According to r2SCAN+rVV10, a surface Rh atom (bonded to 9 Rh, and to C of the adsorbate; 0.1 Å above the adsorbate-free surface's top heavy atom; one of 6 alike) beside reacted Mo(CO)6 (split into C4MoO4 (on Rh) and 2 × CO (on Rh)) on bare Rh(111) slab (coverage 1.01 per nm²) (remark: other products may be lower) has a shortest bond length Rh-Rh of 2.62 Å, a longest bond length Rh-Rh of 2.74 Å and a bond length Rh-C (to the adsorbate) of 2.05 Å.